Simulation summary

formula; system; method; remark; result
gaseous IrMeF3; name: trifluoro(methyl)iridium; G0W0@ωB97X-D3(BJ)//ωB97X-D3(BJ); "not checked against measurements; a ground state's spin is unsure"; "binding energy of occupied level 25, counted from the highest, with levels of like energy grouped 35.0 eV; binding energy of occupied level 26, counted from the highest, with levels of like energy grouped 35.9 eV; binding energy of occupied level 27, counted from the highest, with levels of like energy grouped 36.8 eV"
gaseous Ni(EtCp)H; name: (ethylcyclopentadienyl)hydridonickel; G0W0@ωB97X-D3(BJ)//ωB97X-D3(BJ); not checked against measurements; "binding energy of occupied level 25, counted from the highest, with levels of like energy grouped 14.0 eV; binding energy of occupied level 26, counted from the highest, with levels of like energy grouped 14.6 eV; binding energy of occupied level 27, counted from the highest, with levels of like energy grouped 14.7 eV; binding energy of occupied level 28, counted from the highest, with levels of like energy grouped 15.5 eV; binding energy of occupied level 29, counted from the highest, with levels of like energy grouped 17.0 eV; binding energy of occupied level 30, counted from the highest, with levels of like energy grouped 17.9 eV"